ZnSiN2 (space group P3m1), neutral Zn vacancy, 36-atom cell, from the pure elements; PBE+D3 (remark: doubtful: it includes the strain energy of another functional's geometry); formation enthalpy: 2.98 eV
ordered Cd0.75Mg0.25S0.5Se0.5 (space group Cmm2), neutral cadmium self-interstitial, 32-atom supercell, referenced to the pure elements; PBEsol; formation enthalpy: 2.47 eV
ζ′-SnAu5, neutral tin vacancy defect, 24-atom cell, Sn-rich growth conditions; PET-OMAD-S (machine-learned potential); formation enthalpy: 1.13 eV
fluorite CdF2 (space group Fm-3m), neutral fluorine vacancy defect, 24-atom cell, Cd-rich growth conditions; SevenNet-0+D3(BJ) (machine-learned potential); formation enthalpy: -0.08 eV
Sn4SSeTe2 (space group P2/m), neutral S vacancy, under -1.5% of biaxial strain in the (001) plane (on the ordered crystal's own axes), 32-atom cell, from the pure elements; r2SCAN (remark: doubtful: it includes the strain energy of another functional's geometry); formation enthalpy: 2.16 eV
GeSi2N4 (space group Imma), neutral nitrogen vacancy defect (next to 1 Ge and 3 Si), 28-atom supercell, referenced to the pure elements; PBE (remark: doubtful: it includes the strain energy of another functional's geometry); formation enthalpy: 4.08 eV
ordered Mg0.5Zn0.5SnO3 (space group R3), neutral magnesium-on-zinc antisite, 40-atom supercell, referenced to the pure elements; MACE-MPA-0+D3(BJ) (machine-learned potential); formation enthalpy: -2.99 eV
RhMnLiO4 (space group Imma), neutral manganese-on-rhodium antisite, 28-atom supercell, referenced to the pure elements; PBEsol; formation enthalpy: -2.29 eV
SrZn2Sb2 (space group P-3m1), neutral Sr-on-Zn antisite, 30-atom cell, from the pure elements; PET-OMAD-S (machine-learned potential); formation enthalpy: -0.22 eV
cubic LaH2, neutral lanthanum vacancy defect, 48-atom cell, H-rich growth conditions; PBEsol; formation enthalpy: 1.67 eV
Sc2YN3 (space group P2/m), neutral nitrogen vacancy defect (site 3 of 4), 24-atom supercell, referenced to the pure elements; PBEsol; formation enthalpy: 3.48 eV
ordered Hf0.5Zr0.5SeTe (space group P3m1), neutral hafnium vacancy defect, 24-atom supercell, referenced to the pure elements; PBE+D3(BJ) (remark: doubtful: the cell, or its vacuum, may be too small for this result); formation enthalpy: 4.83 eV
SnGe5Se6 (space group Pm), neutral selenium self-interstitial, 24-atom supercell, referenced to the pure elements; PBEsol (remark: doubtful); formation enthalpy: 1.82 eV
ordered W0.25Mo0.75S2 (space group Pmm2), neutral sulfur-on-molybdenum antisite (site 3 of 3), 24-atom supercell, referenced to the pure elements; PBE+D3(BJ); formation enthalpy: 5.93 eV
ordered W0.5Mo0.5 (space group Cmmm), neutral interstitial hydrogen atom, 32-atom cell, Mo-rich growth conditions; PBE; formation enthalpy: 0.71 eV
MoTaS4 (space group P-6m2), neutral molybdenum vacancy defect, biaxially strained by +1% in the (0001) plane, supercell of 24 atoms, pure-element chemical potentials; optB88-vdW (remark: doubtful: it includes the strain energy of another functional's geometry); formation enthalpy: 6.39 eV